Computed values

1. aqueous [Co(C3H4N2)3(H2O)3]²⁺, octahedral, quartet, ligand bound by 3 ring N, protonated at ring N ×3; ligand, in any protonation state: imidazole: B3LYP-D4/C-PCM with 12 explicit outer waters average distance between Co and the coordinating ring N of the ligand 2.109 angstrom, average Co–O distance to the coordinated water molecules 2.203 angstrom, number of hydrogen bonds donated to outer-sphere water molecules 7, H-bond count with outer waters (solute as acceptor) 1